r2SCAN with HSE06 band edges gives the $\mathrm{v_{Zn}}$ defect in bismuth zinc vanadium oxide (BiZn$_2$VO$_6$) (P$\bar{1}$, no. 2) (site multiplicity 2, Wyckoff letter i, coordinates 0.28, 0.91, 0.59) (remark: further charges may be stable) an unpaired-spin count for q = +2 of 2, an unpaired-spin count for q = -1 of 1 and an unpaired-spin count for q = -2 of 0.00.
r2SCAN+rVV10 with HSE06 band edges gives the $\mathrm{V_{Si}}$ defect in monoclinic silicon arsenide (C2/m, no. 12) (site multiplicity 4, Wyckoff letter i, coordinates 0.37, 0, 0.59) (remark: further charges may be stable) an unpaired-spin count for q = 0 of 0.00, an unpaired-spin count for q = -1 of 1 and an unpaired-spin count for q = -2 of 0.00.
r2SCAN with HSE06 band edges predicts that the $\mathrm{K_{Ba}}$ defect in Ba$_8$Al$_{10}$O$_{41}$B$_{12}$ (P$\bar{1}$, no. 2) (site multiplicity 2, Wyckoff letter i, coordinates 0.28, 0.45, 0.86) (remark: further charges may be stable) has an unpaired-spin count for q = 0 of 1 and an unpaired-spin count for q = -1 of 0.00.
r2SCAN with HSE06 band edges predicts that the $\mathrm{V_{As}}$ defect in Ga$_2$ZnSiAs$_4$ (I$\bar{4}$2m, no. 121) has an unpaired-spin count for q = +1 of 0.00, an unpaired-spin count for q = 0 of 1, an unpaired-spin count for q = -1 of 0.00, an unpaired-spin count for q = -2 of 1 and an unpaired-spin count for q = -3 of 0.00.
r2SCAN with HSE06 band edges gives the $\mathrm{Zr_{Sc}}$ defect in scandium aluminum carbide (ScAl$_3$C$_3$) (P6$_3$/mmc, no. 194) an unpaired-spin count for q = +1 of 0.00 and an unpaired-spin count for q = 0 of 1.
r2SCAN with HSE06 band edges predicts that the $\mathrm{V_{Hf}}$ defect in tetragonal strontium hafnate (I4/mcm, no. 140) (remark: The perfect crystal gains by a distortion that a defect or a carrier set off in another calculation, so it is probably unstable at 0 K, and these numbers are for the undistorted form) has an unpaired-spin count for q = +4 of 0.00, an unpaired-spin count for q = +3 of 1, an unpaired-spin count for q = 0 of 0.00 and an unpaired-spin count for q = -4 of 0.00.
r2SCAN with HSE06 band edges gives the $\mathrm{V_{O}}$ defect in BaAl(BO$_3$)F$_2$ (BABF) (P$\bar{6}$2c, no. 190) (remark: further charges may be stable) an unpaired-spin count for q = +2 of 0.00, an unpaired-spin count for q = 0 of 0.00, an unpaired-spin count for q = -1 of 1 and an unpaired-spin count for q = -2 of 0.00.
r2SCAN+rVV10 with HSE06 band edges gives the $\mathrm{Se_{Zn}}$ defect in Zn$_2$TeSe (I$\bar{4}$2d, no. 122) an unpaired-spin count for q = +2 of 0.00, an unpaired-spin count for q = +1 of 1, an unpaired-spin count for q = 0 of 0.00, an unpaired-spin count for q = -1 of 1 and an unpaired-spin count for q = -2 of 0.00.
r2SCAN+rVV10 with HSE06 band edges predicts that the $\mathrm{V_{Mg}}$ defect in magnesium cadmium telluride (MgCd$_2$Te$_3$) (Cc, no. 9) (remark: further charges may be stable) has an unpaired-spin count for q = +2 of 0.00, an unpaired-spin count for q = 0 of 0.00, an unpaired-spin count for q = -1 of 1 and an unpaired-spin count for q = -2 of 0.00.
r2SCAN with HSE06 band edges gives the $\mathrm{N_{O}}$ defect in Pb$_6$B$_{10}$O$_{21}$ (P$\bar{1}$, no. 2) (site multiplicity 2, Wyckoff letter i, coordinates 0.26, 0.68, 0.89) (remark: further charges may be stable) an unpaired-spin count for q = 0 of 1 and an unpaired-spin count for q = -1 of 0.00.
r2SCAN with HSE06 band edges predicts that the $\mathrm{H_{i}}$ defect in LaSb$_3$O$_9$ (Cmcm, no. 63) (remark: further charges may be stable) has an unpaired-spin count for q = +1 of 0.00 and an unpaired-spin count for q = 0 of 1.
r2SCAN with HSE06 band edges gives lanthanum-site vanadium in La$_4$Si$_2$O$_7$Se$_3$ (I4$_1$/amd, no. 141) (16h position, fractional coordinates 0, 0.01, 0.33) an unpaired-spin count for q = 0 of 2, an unpaired-spin count for q = -1 of 3 and an unpaired-spin count for q = -2 of 4.
r2SCAN+rVV10 with HSE06 band edges gives Ni on Sr's site in Sr4SbAsO (I4mm) (site 4b at 0 0.5 0.16) an unpaired-spin count for q = 0 of 2, an unpaired-spin count for q = -1 of 1 and an unpaired-spin count for q = -2 of 0.00.
r2SCAN+rVV10 with HSE06 band edges predicts that Sn on Te's site in Ba5SnTe6 (C2/m) (site 4i at 0.26 0 0.74) (remark: further charges may be stable) has an unpaired-spin count for q = +4 of 0.00, an unpaired-spin count for q = +2 of 0.00, an unpaired-spin count for q = 0 of 2, an unpaired-spin count for q = -1 of 1 and an unpaired-spin count for q = -2 of 0.00.
r2SCAN with HSE06 band edges predicts that the $\mathrm{V_{Ga}}$ defect in gallium aluminum nitride (GaAl$_2$N$_3$) (Cm, no. 8) (site 2a: 0.33 0 0.66) has an unpaired-spin count for q = +3 of 0.00, an unpaired-spin count for q = +1 of 0.00, an unpaired-spin count for q = 0 of 3, an unpaired-spin count for q = -1 of 2, an unpaired-spin count for q = -2 of 1 and an unpaired-spin count for q = -3 of 0.00.
r2SCAN with HSE06 band edges predicts that the $\mathrm{Cl_{F}}$ defect in Cs$_2$HfF$_6$ (cesium hexafluorohafnate) (P$\bar{3}$m1, no. 164) (remark: further charges may be stable) has an unpaired-spin count for q = +2 of 0.00, an unpaired-spin count for q = +1 of 1 and an unpaired-spin count for q = 0 of 0.00.
r2SCAN+rVV10 with HSE06 band edges predicts that the $\mathrm{H_{i}}$ defect in Rb$_2$SeI$_2$Cl$_4$ (I4/m, no. 87) has an unpaired-spin count for q = +1 of 0.00, an unpaired-spin count for q = 0 of 1 and an unpaired-spin count for q = -1 of 0.00.
r2SCAN with HSE06 band edges gives the $\mathrm{C_{N}}$ defect in magnesium titanium nitride (Mg$_4$TiN$_4$) (P$\bar{1}$, no. 2) (site multiplicity 2, Wyckoff letter i, coordinates 0.49, 0.81, 0.89) an unpaired-spin count for q = +1 of 2, an unpaired-spin count for q = 0 of 1 and an unpaired-spin count for q = -1 of 0.00.
r2SCAN with HSE06 band edges gives the $\mathrm{V_{K}}$ defect in Ruddlesden-Popper Zn$_2$K$_3$F$_7$ (4e Wyckoff site, (x, y, z) = (0, 0, 0.18)) (remark: further charges may be stable) an unpaired-spin count for q = 0 of 1 and an unpaired-spin count for q = -1 of 0.00.
r2SCAN with HSE06 band edges predicts that Cr on Hf's site in Hf3O3N2 (Cmcm) (site 8f at 0 0.14 0.56) has an unpaired-spin count for q = +2 of 0.00, an unpaired-spin count for q = +1 of 1, an unpaired-spin count for q = 0 of 2, an unpaired-spin count for q = -1 of 3 and an unpaired-spin count for q = -2 of 4.
r2SCAN+rVV10 with HSE06 band edges predicts that Zn on Mg's site in zinc-blende MgSe (F-43m) has an unpaired-spin count for q = +1 of 1 and an unpaired-spin count for q = 0 of 0.00.
r2SCAN+rVV10 with HSE06 band edges predicts that the $\mathrm{Te_{i}}$ defect in cadmium zinc telluride (Cd$_3$ZnTe$_4$) (I$\bar{4}$2m, no. 121) has an unpaired-spin count for q = +1 of 1 and an unpaired-spin count for q = 0 of 0.00.
r2SCAN with HSE06 band edges predicts that the $\mathrm{F_{O}}$ defect in barium niobium oxide (Ba$_2$Nb$_2$O$_7$) (Cmc2$_1$, no. 36) (site 4a: 0 0.3 0.21) has an unpaired-spin count for q = +1 of 0.00 and an unpaired-spin count for q = 0 of 1.
r2SCAN with HSE06 band edges predicts that the $\mathrm{C_{N}}$ defect in Hf$_2$N$_2$S (P$\bar{3}$m1, no. 164) (remark: further charges may be stable) has an unpaired-spin count for q = +2 of 1, an unpaired-spin count for q = 0 of 1 and an unpaired-spin count for q = -1 of 0.00.